At the r2SCAN+rVV10 level, a vacuum-separated ZrO2 (112) slab containing 8 cation planes and constructed from the tetragonal structure (space group P42/nmc) (indexed on a 3.6 × 3.6 × 5.2 Å cell, in-plane lattice relaxed, with areas as cut, bare) (remark: not checked against measurements; the film left that phase as it relaxed, and what it became depends on the search) shows a mean interplanar spacing of cation planes 1 and 2 over both film surfaces, indexed from each surface inwards of 1.792 Å. At the r2SCAN+rVV10 level, a vacuum-separated Hf0.5Zr0.5O2 (112) slab containing 7 cation planes and constructed from the tetragonal structure (space group P42/nmc) (indexed on a 3.6 × 3.6 × 5.2 Å cell, Hf and Zr in alternate planes, bare) (remark: not checked against measurements; it may have no barrier to the lower form; only metastable) shows a d_1,2 (cation layers numbered from the higher-E_vac surface) of 1.483 Å, a d_2,3 (cation layers numbered from the higher-E_vac surface) of 2.069 Å, a d_3,4 (cation layers numbered from the higher-E_vac surface) of 1.815 Å, a d_4,5 (cation layers numbered from the higher-E_vac surface) of 1.732 Å, a d_5,6 (cation layers numbered from the higher-E_vac surface) of 2.089 Å and a d_6,7 (cation layers numbered from the higher-E_vac surface) of 1.470 Å. According to r2SCAN+rVV10, a free-standing (10-10) film of 3 cation layers cut from α (corundum, R-3c) Ga2O3 (indexed on a 5.0 × 5.0 × 13.4 Å cell, bare) (remark: not checked against measurements; the film left that phase as it relaxed, and what it became depends on the search) has a d_1,2 (cation layers numbered from the higher-E_vac surface) of 1.812 Å and a d_2,3 (cation layers numbered from the higher-E_vac surface) of 0.916 Å. At the r2SCAN+rVV10 level, a free-standing (100) ZnO slab (bct, P42/mnm) comprising 6 cation layers (indexed on a 5.5 × 5.5 × 3.3 Å cell, 2×1 cell, with 2 HF taken up on each face per 36 Å² cell) (remark: not checked against measurements) shows a mean interplanar spacing of cation planes 1 and 2 over both film surfaces, indexed from each surface inwards of 2.785 Å, a mean interplanar spacing of cation planes 2 and 3 over both film surfaces, indexed from each surface inwards of 2.749 Å and a mean interplanar spacing of cation planes 3 and 4 over both film surfaces, indexed from each surface inwards of 2.746 Å. At the r2SCAN+rVV10 level, an unsupported (01-11) film of hexagonal (P-3m1) La2O3, 6 cation layers thick (indexed on a 3.9 × 3.9 × 6.1 Å cell, at +2% biaxial strain, bare) (remark: not checked against measurements) shows a mean interplanar spacing of cation planes 1 and 2 over both film surfaces, indexed from each surface inwards of 2.857 Å, a mean interplanar spacing of cation planes 2 and 3 over both film surfaces, indexed from each surface inwards of 2.914 Å and a mean interplanar spacing of cation planes 3 and 4 over both film surfaces, indexed from each surface inwards of 2.891 Å. According to r2SCAN+rVV10, the 8-cation-layer CeO2(110) slab (fluorite, Fm-3m) in vacuum (with 2 HCl taken up on each face per 42 Å² cell) (remark: not checked against measurements; sensitive to the arrangement of H) has a d_1,2 (cation layers numbered from the higher-E_vac surface) of 1.851 Å, a d_2,3 (cation layers numbered from the higher-E_vac surface) of 1.940 Å, a d_3,4 (cation layers numbered from the higher-E_vac surface) of 1.914 Å, a d_4,5 (cation layers numbered from the higher-E_vac surface) of 1.923 Å, a d_5,6 (cation layers numbered from the higher-E_vac surface) of 1.914 Å and a d_6,7 (cation layers numbered from the higher-E_vac surface) of 1.939 Å. According to r2SCAN+rVV10, a wurtzite GaN (0001) slab model (space group P63mc, 6 cation layers, no substrate) (2×2 cell, with 2 × (OH⁻ added on the positive face and H⁺ added on the negative face) per 35 Å² cell) (remark: not checked against measurements) has an interplanar spacing of cation planes 1 and 2, indexed from the surface the polarization points toward of 2.693 Å, an interplanar spacing of cation planes 2 and 3, indexed from the surface the polarization points toward of 2.573 Å, an interplanar spacing of cation planes 3 and 4, indexed from the surface the polarization points toward of 2.578 Å, an interplanar spacing of cation planes 4 and 5, indexed from the surface the polarization points toward of 2.577 Å and an interplanar spacing of cation planes 5 and 6, indexed from the surface the polarization points toward of 2.582 Å. At the r2SCAN+rVV10 level, a free-standing (001) film of 6 cation layers cut from tetragonal (P42/nmc) HfO2 (indexed on a 3.6 × 3.6 × 5.2 Å cell, with 2 H2O taken up on each face per 25 Å² cell) (remark: not checked against measurements; the film left that phase as it relaxed, and what it became depends on the search) shows a mean interplanar spacing of cation planes 1 and 2 over both film surfaces, indexed from each surface inwards of 2.668 Å, a mean interplanar spacing of cation planes 2 and 3 over both film surfaces, indexed from each surface inwards of 2.653 Å and a mean interplanar spacing of cation planes 3 and 4 over both film surfaces, indexed from each surface inwards of 2.654 Å.